Simulation summary

Task: estimate the MS-PBEl result for La2Sc2Ge2N (space group I4/mmm).
Answer: atomic volume 22.3 Å³/atom

Q: What does WC give for W3Fe5 (space group P4/mmm) (at 4.5 GPa)?
A: The net spin moment is 1.14 μ_B/atom.

Task: estimate the r2SCAN+SOC result for VRuAs (space group F-43m).
Answer: atomic volume 15.8 Å³/atom

Q: What does optB88-vdW give for YRu (space group P6$_3$/mmc, hexagonal)?
A: The density of states within about 0.2 eV of the Fermi energy is 0.434 states/eV per atom and the mean Fermi speed is 6.376 10⁵ m/s.

Q: What does DFT-HSE06 give for Sc$_3$S$_2$ (space group R$\bar{3}$m, rhombohedral)?
A: The lowest zone-centre optic mode frequency (negative when imaginary) is 141.7 1/cm.

Q: What does DFT-r2SCAN give for Rh$_3$Zn (space group P4/mmm, tetragonal)?
A: The resistivity ρ at 300 K is 11.7 μΩ-cm.

Task: estimate the HSE06+D3 result for TeAsCl (space group P6$_3$mc, hexagonal) (-1.2% uniaxial strain along [1-100]).
Answer: calculated band gap E$_g$ 1.86 eV

Task: estimate the DFT-HSE06 result for Na$_4$BrCl$_3$ (space group Amm2, orthorhombic).
Answer: ΔE$_f$ -1.82 eV/atom

Experiment gives Si (Fd-3m) a refractive index of 3.49 (median index). Experiment gives Si (diamond, Fd-3m) an electronic permittivity of 11.7 (300 K).
Q: What does DFT-r2SCAN give for ST12 silicon?
A: The direction-averaged optical dielectric constant is 19.02 and the static refractive index n(0) averaged over directions is 4.361.

Task: estimate the DFT-PBEsol result for TaWB (space group Cmcm, orthorhombic).
Answer: lowest zone-centre optic mode frequency (negative when imaginary) 129.9 1/cm, electron-phonon coupling constant λ 0.276 and average distance an electron travels between collisions at 300 K 13.85 nm

Q: What does PET-OMAD-S (machine-learned potential) give for AlB$_4$P$_3$As$_2$ (space group R3m, rhombohedral)?
A: The atomic volume is 13.9 Å³/atom.

Q: What does revTPSS give for ScZr$_3$Ge$_2$ (space group P$\bar{4}$m2, tetragonal) (remark: doubtful: it includes the strain energy of another functional's geometry)?
A: The ΔE$_f$ is -0.75 eV/atom.